r2SCAN predicts that orthorhombic Ag$_{5}$Au$_{2}$Pd [Pbam, #55] has a length of lattice vector a of 5.731 Å, a lattice parameter b of 11.45 Å and a c lattice constant of 4.137 Å.